AsH3 on W(110) bearing a (2×1) half layer of O at threefold sites, coverage 0.88 × 10¹⁴ cm⁻², molecular state | RPBE (remark: at best metastable, as a reacted form is lower in r2SCAN+rVV10) | shortest bond length between an As atom of the adsorbate and an W atom of the surface: 2.70 Å